DFT results

| crystal | symmetry | functional | result |
|---|---|---|---|
| TaIrRhZn | No. 119 | SevenNet-l3i5 (machine-learned potential) | arithmetic mean of the Voigt and Reuss shear moduli 62.97 GPa; Young's modulus E in the Hill approximation 173.1 GPa; C11 291.9 GPa; C12 170.4 GPa; C13 213.5 GPa; C33 296.5 GPa |
| La2O3 | No. 148 | PBEsol | arithmetic mean of the Voigt and Reuss shear moduli 45.74 GPa; Young's modulus E in the Hill approximation 118.0 GPa; total energy with respect to the P-3m1 structure 99.63 meV per atom; Poisson's ratio (Voigt–Reuss–Hill average) 0.289; isotropic aggregate VP 5.137 km/s |
| CaH2CdO2Cl2 | No. 156 | PBEsol | arithmetic mean of the Voigt and Reuss shear moduli 16.41 GPa; Young's modulus E in the Hill approximation 43.74 GPa; C11 89.18 GPa; C12 43.50 GPa; C13 30.12 GPa |
| Zr4MoPd | P4/mmm | MACE-MPA-0 (machine-learned potential) | arithmetic mean of the Voigt and Reuss shear moduli 35.55 GPa; Young's modulus E in the Hill approximation 97.56 GPa; C11 177.6 GPa; C12 89.86 GPa; C13 108.5 GPa; C33 177.7 GPa |
| Rb2LaBiTe3S | No. 6 | PET-OMAD-S (machine-learned potential) | arithmetic mean of the Voigt and Reuss shear moduli 12.92 GPa; Young's modulus E in the Hill approximation 33.20 GPa; maximum phonon frequency at Γ (simulation cell) 200.7 cm-1; energy of mixing ΔE_mix (reference states: Rb2LaBiTe4 and Rb2LaBiS4, both in space group P2/m) -10.50 meV per atom; Poisson's ratio (Voigt–Reuss–Hill average) 0.285; isotropic aggregate VP 2.842 km/s |
| NaCuHgSnSSe3 | P1 | PET-MAD-S 1.6 (machine-learned potential) | arithmetic mean of the Voigt and Reuss shear moduli 13.63 GPa; Young's modulus E in the Hill approximation 37.10 GPa; maximum phonon frequency at Γ (simulation cell) 310.1 cm-1; energy of mixing ΔE_mix (reference states: Na2HgSnSSe3 and Cu2HgSnSSe3, both in space group Cm) 10.36 meV per atom; Poisson's ratio (Voigt–Reuss–Hill average) 0.361; isotropic aggregate VP 3.443 km/s |
| Na3TaS2Se2 | No. 42 | PET-OMAD-S (machine-learned potential) | arithmetic mean of the Voigt and Reuss shear moduli 8.65 GPa; Young's modulus E in the Hill approximation 23.20 GPa; Poisson's ratio (Voigt–Reuss–Hill average) 0.341; isotropic aggregate VP 2.961 km/s; aggregate shear-wave velocity VS 1.454 km/s; Debye temperature derived from elastic moduli 168.7 K |
| Sr2OTe | No. 129 | r2SCAN | arithmetic mean of the Voigt and Reuss shear moduli 18.61 GPa; Young's modulus E in the Hill approximation 49.35 GPa; C11 72.80 GPa; C12 65.67 GPa; C13 15.87 GPa |
| MgTiCuZn | No. 216 | PET-MAD-S 1.6 (machine-learned potential) | arithmetic mean of the Voigt and Reuss shear moduli 48.57 GPa; Young's modulus E in the Hill approximation 125.3 GPa; C11 137.3 GPa; C12 80.86 GPa; C44 69.82 GPa; Poisson's ratio (Voigt–Reuss–Hill average) 0.290 |
| Co5Al3 | No. 229 | MACE-MPA-0 (machine-learned potential) | arithmetic mean of the Voigt and Reuss shear moduli 97.66 GPa; Young's modulus E in the Hill approximation 248.3 GPa; C11 265.9 GPa; C12 138.1 GPa; C44 129.8 GPa; Poisson's ratio (Voigt–Reuss–Hill average) 0.271 |
| V2In | No. 139 | PET-OMAD-S (machine-learned potential) | arithmetic mean of the Voigt and Reuss shear moduli 68.95 GPa; Young's modulus E in the Hill approximation 177.1 GPa; C11 204.3 GPa; C12 133.3 GPa; C13 87.78 GPa; C33 208.4 GPa |
| Fe7Al2 | No. 164 | MACE-MPA-0 (machine-learned potential) | arithmetic mean of the Voigt and Reuss shear moduli 81.28 GPa; Young's modulus E in the Hill approximation 210.9 GPa; C11 307.3 GPa; C12 119.1 GPa; C13 92.84 GPa; C33 336.8 GPa |
| Zn5Se2Te3 | No. 160 | Stillinger-Weber (force field) | arithmetic mean of the Voigt and Reuss shear moduli 28.07 GPa; Young's modulus E in the Hill approximation 74.26 GPa; C11 122.1 GPa; C12 57.45 GPa; C13 44.04 GPa; C33 99.35 GPa |
| YLu3S8 | No. 1 | PET-OMat-S (machine-learned potential) | arithmetic mean of the Voigt and Reuss shear moduli 30.82 GPa; Young's modulus E in the Hill approximation 80.98 GPa; Poisson's ratio (Voigt–Reuss–Hill average) 0.314; isotropic aggregate VP 4.560 km/s; aggregate shear-wave velocity VS 2.376 km/s; Debye temperature derived from elastic moduli 282.2 K |
| HfNb2N | P4/nmm | PET-OMat-S (machine-learned potential) | arithmetic mean of the Voigt and Reuss shear moduli 47.52 GPa; Young's modulus E in the Hill approximation 131.7 GPa; C11 284.2 GPa; C12 134.8 GPa; C13 150.6 GPa; C33 290.5 GPa |
| Cd6TeS5 | Cm | rVV10 | arithmetic mean of the Voigt and Reuss shear moduli 8.78 GPa; Young's modulus E in the Hill approximation 22.85 GPa; Poisson's ratio (Voigt–Reuss–Hill average) 0.302 |